DFT results

We ran PBEsol on orthorhombic TiTaAl2 in Pmmm, No. 47 and found that its density of states within about 0.2 eV of the Fermi energy is 0.632 states/eV per atom and its average band velocity magnitude at E_F is 4.119 10⁵ m/s. We ran PBE+D3(BJ) on rhombohedral Au2In3Sn in R3m, No. 160 (+1.5% axial strain in the [1-100] direction) and found that its density of states within about 0.2 eV of the Fermi energy is 0.355 states/eV per atom. In the lab, unstrained YFe2 (MgCu2 type, Fd-3m) shows an ordered moment of 1.77 μB (for Fe). When cubic YFe2 in Fd-3m, No. 227 (with the lattice vectors of ZrFe2) is calculated with PBE, the density of states within about 0.2 eV of the Fermi energy is 0.769 states/eV per atom, the degree of spin polarisation around E_F is 1.90 % and the max. atomic spin moment m_s is 1.551 μ_B. When hexagonal ordered Ta0.5Nb0.5C in P-6m2, No. 187 (-2.4% isotropic strain within the (11-20) plane) is calculated with PBEsol, the density of states within about 0.2 eV of the Fermi energy is 0.801 states/eV per atom and the average band velocity magnitude at E_F is 3.386 10⁵ m/s.